DFT results

According to DFT (PBEsol), the (0 1 0) surface plane of Ta5Sn intermetallic (space group Cmmm, No. 65) (6.8 Å thick film) has a density of states within about 0.2 eV of the Fermi energy of 1.518 states/eV per atom.

At the r2SCAN meta-GGA level, YCo2Ni2Sn6 intermetallic (space group Fmm2, No. 42) shows a V/N of 19.1 Å³ per atom.

According to rSCAN, ZnGa2SiAs4 (space group I-42m) (remark: doubtful) has an electron band mass of 0.08 mₑ.

At the r2SCAN meta-GGA level, Zn-kapellasite (H6Cu3ZnO6Cl2) shows an a of 6.266 Å and a lattice parameter c of 5.757 Å.

At the r2SCAN+rVV10+SOC level, neutral antisite Zr on the Cu sublattice in zirconium copper arsenide (Zr2CuAs4) (space group P-4m2, No. 115) (28-atom supercell, elemental reference states) (remark: doubtful: it includes the strain energy of another functional's geometry) shows a formation energy E_f of 0.51 eV.

At the DFT (PBEsol) level, the ordered In0.5Al1.5NAs(11-20) surface (space group P3m1, No. 156) (7.3 Å thick film) shows a calculated minimum direct band gap of 0.537 eV.

At the DFT (PBEsol) level, a thin film exposing the (101) face of Ba4CaZn intermetallic (thickness ≈ 8 Å, indices referred to the ordered cell) shows an a of 4.107 Å, a unit-cell edge length b of 16.92 Å, an average distance from each atom to its closest neighbor of 3.508 Å and an out-of-plane distance between the outermost atoms of 8.301 Å.

According to r2SCAN meta-GGA, the (1 1 0) surface plane of PtPd5Ag4 intermetallic (space group P4/mmm, No. 123) (3.9 Å thick film) has a vacuum work function of 4.88 eV.